First-principles data

With r²SCAN, we obtain for a Ge vacancy near the interface of GeO2 on Ge(001) (0.9 Å into the Ge from interface 1, at a site bonded to 2 Ge + 2 O) (remark: one site in one model; shallow levels aren't counted; the defect moves or rebonds away from this site; includes a wider rearrangement of the stack) a single stable charge state over the full range of E_F in the Ge gap of 0.00 e.